- 3C-SiC [F-43m, no. 216], substitutional As impurity at the Si site (As(Si)), charge state +1, free-carrier scattering neglected: r2SCAN + T-matrix and Boltzmann transport (remark: this method missed its lab check on dopants that give free carriers; the defect's scattering is probably a little low; may not be converged in the phonon mesh) lattice thermal conductivity at 300 K for a defect concentration of 1 × 10¹⁷ cm⁻³ 504 W/(m K), lattice thermal conductivity at 300 K for a defect concentration of 1 × 10¹⁸ cm⁻³ 494 W/(m K), lattice thermal conductivity (LTC) with 1 × 10^19 defects/cm^3 at T = 300 K 429 W/(m K), κph (T = 300 K, N_def = 1 × 10²⁰ cm⁻³) 266 W/(m K), lattice thermal conductivity κL (300 K, 1e21 defects/cm³) 118 W/(m K)